Computed values

| Compound | Symmetry | Case | Method | Result |
|---|---|---|---|---|
| CsCaMnCl6 | C2 | - | HSE12 | maximum local spin moment 3.891 μB |
| trigonal Hg₃Zn₅S₇Se | P3m1 | neutral Zn vacancy (site 5 of 5), 48-atom cell, from the pure elements | PBEsol | ΔE_f 3.58 eV |
| tetragonal HfZr₂NbN₄ | P4/mmm | (110) surface, 11.2 Å film | HSE06 | work function 2.19 eV |
| tetragonal TbNi₂B₂C | I4/mmm | (100) surface, 5.2 Å film | HSE12 | magnetization M 1.06 μB/atom |
| tetragonal Ti₂FeIn | P4/mmm | (110) surface, 8.2 Å film | PBEsol | work function 4.45 eV |
| PdAg | P-6m2 | (11-20) surface, 7.0 Å film | HSE06 | work function 4.24 eV |
| Mg6LaSc | P4/mmm | neutral Mg vacancy (next to 2 La, 10 Mg and 2 Sc), 32-atom cell, from the pure elements | MACE-MPA-0 (machine-learned potential) | ΔE_f 0.87 eV |
| rhombohedral Ta₂RuCoSi₂ | R3̄m | - | LDA | calculated band gap E_g 0.00 eV |